{"formula": "amorphous Ga-Zn oxide (Ga:Zn = 2:1)", "case": "O atom (bonded to 2 Ga and 1 Zn; 3.14 Å from the defect) at interstitial H (charge -1; as a hydroxyl; nearest metals Ga at 2.4 Å, Ga at 2.6 Å, Ga at 2.9 Å, Zn at 3.0 Å and Ga at 3.1 Å)", "xc": "DFT (r2SCAN)", "remark": "not checked against measurements; a learned potential made the glass; metals trap two of the electrons; without the cell's charged background, about 0.2 eV higher per unit of positive charge; with the core hole its sign may differ", "O 1s binding energy shift without final-state effects, relative to the O average in the defect-free film [eV]": -0.27, "initial-state ΔBE(O 1s) vs. the same atom without the defect [eV]": 0.07}
{"formula": "amorphous In-Ga-Zn-O (In:Ga:Zn = 2:1:2)", "case": "O atom (bonded to 1 In, 1 Ga and 2 Zn; 3.05 Å from the defect) at interstitial H (charge -1; as H on metal; nearest metals Zn at 1.6 Å, In at 2.1 Å, In at 2.6 Å, In at 3.0 Å and In at 3.4 Å)", "xc": "DFT (r2SCAN)", "remark": "not checked against measurements; a learned potential made the glass; usually not the lowest form at this charge; without the cell's charged background, about 0.2 eV higher per unit of positive charge; with the core hole its sign may differ", "O 1s binding energy shift without final-state effects, relative to the O average in the defect-free film [eV]": 0.04, "initial-state ΔBE(O 1s) vs. the same atom without the defect [eV]": -0.24}
{"formula": "amorphous In-Ga-Zn-O (In:Ga:Zn = 10:1:1)", "case": "O atom (bonded to 2 In, 1 Ga and 1 Zn; 3.29 Å from the defect) at interstitial H (charge -1; as a hydroxyl; nearest metals In at 2.5 Å, In at 2.7 Å, In at 2.8 Å, Ga at 2.8 Å and Ga at 2.9 Å)", "xc": "DFT (r2SCAN)", "remark": "not checked against measurements; a learned potential made the glass; it may ionize in a larger cell; metals trap two of the electrons, and in HSE06 such forms are almost never as stable as charge +1; without the cell's charged background, about 0.2 eV higher per unit of positive charge; with the core hole its sign may differ", "O 1s binding energy shift without final-state effects, relative to the O average in the defect-free film [eV]": -0.32, "initial-state ΔBE(O 1s) vs. the same atom without the defect [eV]": -0.05}
{"formula": "amorphous Ga-Zn oxide (Ga:Zn = 1:2)", "case": "O atom (neighbours Zn at 1.93 Å (which has 4 O), Zn at 1.98 Å (4 O), Zn at 2.05 Å (5 O), Zn at 2.15 Å (4 O); 2.5 Å from the defect) at interstitial H (charge -1; as H on metal; nearest metals Zn at 1.6 Å, Zn at 1.7 Å, Zn at 2.0 Å, Zn at 2.7 Å and Zn at 3.4 Å)", "xc": "DFT (r2SCAN)", "remark": "not checked against measurements; a learned potential made the glass; usually not the lowest form at this charge; without the cell's charged background, about 0.2 eV higher per unit of positive charge; with the core hole its sign may differ", "O 1s binding energy shift without final-state effects, relative to the O average in the defect-free film [eV]": -0.89, "initial-state ΔBE(O 1s) vs. the same atom without the defect [eV]": -0.76}
{"formula": "amorphous In-Ga-Zn-O (In:Ga:Zn = 2:1:1)", "case": "O atom (bonded to 2 In and 2 Zn; 3.71 Å from the defect) at two interstitial H from a split H2 (charge 0; as one H on metal and a hydroxyl; the metals nearest to either H are In at 1.7 Å, Zn at 2.5 Å, Ga at 2.6 Å, In at 2.6 Å and Ga at 3.0 Å)", "xc": "DFT (r2SCAN)", "remark": "not checked against measurements; a learned potential made the glass; the structure isn't a minimum in HSE06; with the core hole its sign may differ", "O 1s binding energy shift without final-state effects, relative to the O average in the defect-free film [eV]": -0.32, "initial-state ΔBE(O 1s) vs. the same atom without the defect [eV]": -0.10}
{"formula": "non-crystalline Ga-Zn oxide of metal composition Ga:Zn = 1:5", "case": "O atom (bonded to 1 Ga and 2 Zn; 2.95 Å from the defect) at an O vacancy (charge 0; the missing O was bonded to 1 Ga and 3 Zn; nearest metals Ga at 1.6 Å, Zn at 1.7 Å, Zn at 2.6 Å, Zn at 2.8 Å and Ga at 3.2 Å)", "xc": "DFT (r2SCAN)", "remark": "not checked against measurements; a learned potential made the glass; with the core hole its sign may differ", "O 1s binding energy shift without final-state effects, relative to the O average in the defect-free film [eV]": -0.27, "initial-state ΔBE(O 1s) vs. the same atom without the defect [eV]": 0.00}
{"formula": "amorphous In-Ga-Zn-O (In:Ga:Zn = 1:4:1)", "case": "O atom (bonded to 2 In and 2 Ga; 3.39 Å from the defect) at an O vacancy (charge 0; the missing O was bonded to 3 In and 1 Ga; nearest metals Ga at 1.6 Å, In at 1.8 Å, In at 2.6 Å, In at 2.7 Å and Ga at 3.2 Å)", "xc": "DFT (r2SCAN)", "remark": "not checked against measurements; a learned potential made the glass; with the core hole its sign may differ", "O 1s binding energy shift without final-state effects, relative to the O average in the defect-free film [eV]": 0.77, "initial-state ΔBE(O 1s) vs. the same atom without the defect [eV]": 0.09}
{"formula": "amorphous In-Ga oxide (In:Ga = 2:1)", "case": "O atom (bonded to 3 In and 1 Ga; 2.89 Å from the defect) at an O vacancy (charge 0; the missing O was bonded to 2 In and 1 Ga; nearest metals Ga at 1.6 Å, In at 1.9 Å, In at 2.6 Å, Ga at 3.1 Å and In at 3.6 Å)", "xc": "DFT (r2SCAN)", "remark": "not checked against measurements; a learned potential made the glass; with the core hole its sign may differ", "O 1s binding energy shift without final-state effects, relative to the O average in the defect-free film [eV]": 0.47, "initial-state ΔBE(O 1s) vs. the same atom without the defect [eV]": 0.00}
{"formula": "non-crystalline In-Zn oxide of metal composition In:Zn = 5:1", "case": "O atom (bonded to 3 In and 1 Zn; 3.37 Å from the defect) at an O vacancy holding two H (charge +2; as one H on metal and a hydroxyl; the missing O was bonded to 3 In; nearest metals In at 2.0 Å, In at 2.1 Å, In at 2.3 Å, Zn at 3.4 Å and In at 3.6 Å)", "xc": "DFT (r2SCAN)", "remark": "not checked against measurements; a learned potential made the glass; without the cell's charged background, about 0.2 eV higher per unit of positive charge; with the core hole its sign may differ", "O 1s binding energy shift without final-state effects, relative to the O average in the defect-free film [eV]": 0.16, "initial-state ΔBE(O 1s) vs. the same atom without the defect [eV]": 0.12}
{"formula": "amorphous In-Ga-Zn-O (In:Ga:Zn = 2:3:1)", "case": "O atom (bonded to 1 In and 2 Ga; to 2 In and 2 Ga without the defect; 3.36 Å from the defect) at an O vacancy (charge +2; the missing O was bonded to 2 In and 2 Ga; nearest metals Ga at 2.2 Å, In at 2.4 Å, In at 2.5 Å, Ga at 3.0 Å and Ga at 3.3 Å)", "xc": "DFT (r2SCAN)", "remark": "not checked against measurements; a learned potential made the glass; without the cell's charged background, about 0.2 eV higher per unit of positive charge; with the core hole its sign may differ", "O 1s binding energy shift without final-state effects, relative to the O average in the defect-free film [eV]": 0.81, "initial-state ΔBE(O 1s) vs. the same atom without the defect [eV]": 0.04}
{"formula": "amorphous In₂O₃ (a-In₂O₃)", "case": "O atom (bonded to 4 In; 3.05 Å from the defect) at interstitial H (charge +1; as a hydroxyl; nearest metals In at 2.4 Å, In at 2.7 Å, In at 2.8 Å, In at 2.9 Å and In at 3.7 Å)", "xc": "DFT (r2SCAN)", "remark": "not checked against measurements; a learned potential made the glass; without the cell's charged background, about 0.2 eV higher per unit of positive charge; with the core hole its sign may differ", "O 1s binding energy shift without final-state effects, relative to the O average in the defect-free film [eV]": 0.46, "initial-state ΔBE(O 1s) vs. the same atom without the defect [eV]": 0.08}
{"formula": "amorphous In-Ga-Zn-O (In:Ga:Zn = 1:3:6)", "case": "O atom (bonded to 1 In, 2 Ga and 1 Zn; 2.83 Å from the defect) at an O vacancy (charge +2; the missing O was bonded to 1 Ga and 3 Zn; nearest metals Zn at 1.7 Å, Ga at 2.3 Å, Ga at 2.6 Å, Zn at 2.8 Å and Zn at 2.8 Å)", "xc": "DFT (r2SCAN)", "remark": "not checked against measurements; a learned potential made the glass; includes a lasting rearrangement of the glass; without the cell's charged background, about 0.2 eV higher per unit of positive charge; with the core hole its sign may differ", "O 1s binding energy shift without final-state effects, relative to the O average in the defect-free film [eV]": 0.06, "initial-state ΔBE(O 1s) vs. the same atom without the defect [eV]": -0.58}
{"formula": "underdense amorphous InGaZnO₄ of density 5.24 g/cm³", "case": "O atom (bonded to 1 In and 2 Ga; 3.73 Å from the defect) at an O vacancy with one H 3.7 Å away (charge -1; as H on metal; the missing O was bonded to 1 In and 2 Zn; the metals nearest to the vacant site are In at 1.7 Å, Zn at 1.8 Å, Zn at 1.9 Å, Zn at 2.5 Å and Zn at 3.2 Å)", "xc": "DFT (r2SCAN)", "remark": "not checked against measurements; a learned potential made the glass; metals trap two of the electrons, and in HSE06 such forms are almost never as stable as charge +1; without the cell's charged background, about 0.2 eV higher per unit of positive charge; with the core hole its sign may differ", "O 1s binding energy shift without final-state effects, relative to the O average in the defect-free film [eV]": -0.09, "initial-state ΔBE(O 1s) vs. the same atom without the defect [eV]": 0.00}
{"formula": "amorphous In-Ga-Zn-O (In:Ga:Zn = 2:1:3)", "case": "O atom (of a hydroxyl; neighbours Zn at 1.97 Å (which has 4 O), Zn at 1.97 Å (4 O), Zn at 2.10 Å (4 O); H at 0.986 Å; 0.99 Å from the defect) at interstitial H (charge +1; as a hydroxyl; nearest metals Zn at 2.4 Å, Zn at 2.5 Å, Zn at 2.6 Å, Ga at 2.9 Å and Zn at 3.2 Å)", "xc": "DFT (r2SCAN)", "remark": "not checked against measurements; a learned potential made the glass; includes a lasting rearrangement of the glass; without the cell's charged background, about 0.2 eV higher per unit of positive charge; with the core hole its sign may differ", "O 1s binding energy shift without final-state effects, relative to the O average in the defect-free film [eV]": 1.22, "initial-state ΔBE(O 1s) vs. the same atom without the defect [eV]": 1.18}
{"formula": "amorphous In-Ga-Zn oxide (In:Ga:Zn = 3:2:1)", "case": "O atom (bonded to 3 In and 1 Zn; 2.89 Å from the defect) at an O vacancy (charge 0; the missing O was bonded to 2 In, 1 Ga and 1 Zn; nearest metals Zn at 1.5 Å, Ga at 1.7 Å, In at 2.2 Å, In at 2.7 Å and In at 3.2 Å)", "xc": "DFT (r2SCAN)", "remark": "not checked against measurements; a learned potential made the glass; with the core hole its sign may differ", "O 1s binding energy shift without final-state effects, relative to the O average in the defect-free film [eV]": 0.51, "initial-state ΔBE(O 1s) vs. the same atom without the defect [eV]": 0.10}
{"formula": "non-crystalline In-Ga oxide of metal composition In:Ga = 1:5", "case": "O atom (bonded to 3 Ga; 2.96 Å from the defect) at an O vacancy (charge +2; the missing O was bonded to 1 In and 2 Ga; nearest metals Ga at 2.2 Å, Ga at 2.4 Å, Ga at 2.8 Å, Ga at 2.8 Å and In at 2.9 Å)", "xc": "DFT (r2SCAN)", "remark": "not checked against measurements; a learned potential made the glass; without the cell's charged background, about 0.2 eV higher per unit of positive charge; with the core hole its sign may differ", "O 1s binding energy shift without final-state effects, relative to the O average in the defect-free film [eV]": 0.13, "initial-state ΔBE(O 1s) vs. the same atom without the defect [eV]": 0.34}